We ran r2SCAN on KZnGaAs$_{2}$ [P3m1, #156] and found that its bulk modulus is 42 GPa.